Relaxed structures from a DFT study of these cases:
- the reaction Sn* + F* + HBr(g) → SnBr* + HF(g) at a top Sn atom (originally bonded to 6 F) on SnF4(001)
- the reaction SnBr* + 3 F* → Sn vacancy + SnF3Br(g) at a top Sn atom (originally bonded to 6 F) on SnF4(001)
- the reaction Sn* + 4 F* → Sn vacancy + SnF4(g) at a top Sn atom (originally bonded to 6 F) on SnF4(001)
- the reaction Sn* + 4 F* + HBr(g) → Sn vacancy + SnF3Br(g) + HF(g) at a top Sn atom (originally bonded to 6 F) on SnF4(001)
- the etch reaction SnF4(s) + HBr(g) → SnF3Br(g) + HF(g) of bulk SnF4 (I4/mmm)
- the reaction Sn* + F* + SiBr4(g) → SnBr* + SiFBr3(g) at a top Sn atom (originally bonded to 6 F) on SnF4(001)
- the reaction Sn* + 4 F* + SiBr4(g) → Sn vacancy + SnF3Br(g) + SiFBr3(g) at a top Sn atom (originally bonded to 6 F) on SnF4(001)
- a top Sn atom (originally bonded to 6 F) carrying 1 Br (the surface has 1 F fewer) on SnF4(001)

They can include metastable forms and reference structures, such as a clean host or a free molecule. Learned potentials proposed many of the starting structures, and made any amorphous part.

A slab (1 Br, 119 F and 30 Sn atoms), relaxed in r2SCAN+rVV10 with the first 40 atoms held:
150
Lattice="12.8433 0 0 0.0001 12.8432 0 0 0 30" pbc="T T F"
F 6.421 -0.001 6
F 2.568 1.284 6
F 11.558 2.568 6
F 7.705 3.852 6
F 3.853 5.136 6
F 0 6.421 6
F 8.99 7.705 6
F 5.137 8.99 6
F 1.284 10.274 6
F 10.274 11.558 6
Sn 6.421 -0.001 7.871
F 4.495 0.642 7.851
F 10.916 0.641 7.852
Sn 2.568 1.284 7.872
F 0.641 1.926 7.852
F 7.064 1.926 7.851
Sn 11.558 2.568 7.872
F 3.21 3.21 7.852
F 9.632 3.211 7.852
Sn 7.705 3.852 7.872
F 5.779 4.495 7.852
F 12.201 4.494 7.852
Sn 3.852 5.137 7.872
F 1.926 5.779 7.852
F 8.348 5.779 7.852
Sn -0.001 6.421 7.871
F 4.495 7.063 7.851
F 10.916 7.063 7.852
Sn 8.99 7.705 7.872
F 0.642 8.347 7.852
F 7.063 8.348 7.852
Sn 5.137 8.989 7.872
F 3.21 9.632 7.852
F 9.633 9.632 7.852
Sn 1.284 10.274 7.872
F 5.779 10.916 7.852
F 12.201 10.916 7.852
Sn 10.274 11.558 7.872
F 1.927 12.2 7.852
F 8.348 12.2 7.852
F 0 -0.001 9.811
F 6.421 -0.001 9.761
F 2.57 1.283 9.761
F 8.983 1.281 9.82
F 5.14 2.561 9.819
F 11.557 2.568 9.761
F 1.283 3.852 9.812
F 7.705 3.85 9.761
F 3.853 5.135 9.761
F 10.274 5.138 9.812
F 0 6.421 9.761
F 6.422 6.421 9.811
F 2.568 7.704 9.812
F 8.99 7.707 9.761
F 5.137 8.991 9.761
F 11.56 8.99 9.812
F 1.286 10.274 9.761
F 7.702 10.281 9.82
F 3.859 11.561 9.82
F 10.272 11.559 9.761
Sn -0.001 0 11.701
F 4.502 0.639 11.723
F 10.917 0.64 11.699
Sn 8.99 1.285 11.709
F 0.637 1.928 11.699
F 7.061 1.919 11.723
Sn 5.136 2.568 11.709
F 3.209 3.21 11.7
F 9.632 3.212 11.699
Sn 1.283 3.852 11.702
F 5.781 4.495 11.699
F 12.2 4.497 11.702
Sn 10.273 5.138 11.702
F 1.924 5.779 11.702
F 8.35 5.784 11.699
Sn 6.421 6.422 11.702
F 4.493 7.059 11.699
F 10.918 7.064 11.702
Sn 2.568 7.705 11.702
F 0.642 8.346 11.702
F 7.062 8.347 11.7
Sn 11.559 8.99 11.702
F 3.211 9.63 11.7
F 9.633 9.632 11.7
Sn 7.706 10.274 11.71
F 5.781 10.923 11.724
F 12.205 10.915 11.7
Sn 3.853 11.558 11.71
F 1.926 12.201 11.699
F 8.341 12.203 11.723
F -0.001 -0.001 13.592
F 2.544 1.289 13.633
F 9.013 1.295 13.598
F 5.126 2.591 13.597
F 11.566 2.573 13.643
F 1.283 3.856 13.592
F 7.713 3.876 13.634
F 3.848 5.146 13.644
F 10.278 5.138 13.592
F 0.001 6.421 13.649
F 6.421 6.421 13.592
F 2.565 7.704 13.593
F 8.994 7.699 13.645
F 5.13 8.965 13.636
F 11.56 8.987 13.593
F 1.278 10.269 13.645
F 7.717 10.251 13.598
F 3.83 11.546 13.598
F 10.296 11.551 13.635
F 6.422 12.841 13.744
F 4.475 0.645 15.525
Sn 2.56 1.284 15.523
F 7.068 1.945 15.526
Sn 11.555 2.57 15.532
F 3.201 3.211 15.549
Sn 7.705 3.86 15.523
Sn 3.85 5.132 15.533
Sn 0 6.421 15.538
Sn 8.993 7.709 15.534
Sn 5.137 8.981 15.526
Sn 1.288 10.271 15.534
F 5.776 10.897 15.529
Sn 10.282 11.558 15.525
F 8.367 12.196 15.53
Sn 6.421 -0.001 15.638
F 10.928 0.641 15.553
F 0.638 1.93 15.568
F 9.634 3.221 15.553
F 5.781 4.506 15.553
F 12.203 4.494 15.562
F 1.926 5.781 15.564
F 8.353 5.783 15.568
F 4.489 7.059 15.571
F 10.917 7.062 15.562
F 0.641 8.347 15.563
F 7.062 8.335 15.556
F 3.21 9.623 15.555
F 9.641 9.631 15.555
F 12.204 10.91 15.567
F 1.914 12.202 15.556
F 2.579 1.281 17.398
F 11.543 2.567 17.405
F 7.699 3.842 17.398
F 3.854 5.117 17.405
F 12.842 6.42 17.41
F 8.991 7.719 17.406
F 5.143 8.998 17.401
F 1.297 10.275 17.406
F 10.268 11.565 17.399
Br 6.419 0.003 18.047

A molecule (1 Br, 3 F and 1 Sn atoms), relaxed in r2SCAN+rVV10:
5
pbc="F F F"
Sn 0.007 0.037 -0.029
F -1.464 0.344 -1.175
F 0.276 1.645 0.928
F 1.515 -0.172 -1.148
Br -0.335 -1.855 1.424
